compound & space group & theory & largest shell's share at the valence band's top [%] & largest shell's share at the conduction band's bottom [%] \\
\hline
wurtzite zinc oxide & P6$_{3}$mc & DFT-r2SCAN & 74 & 8 \\